Computed values

We ran GGA-PBE on LuPdTl [P-62m] and found that its mean atomic volume is 21.8 A^3/atom.

We ran r²SCAN on Hf₃Ta₂O₁₁ [P1̄] and found that its mean atomic volume is 11.3 A^3/atom.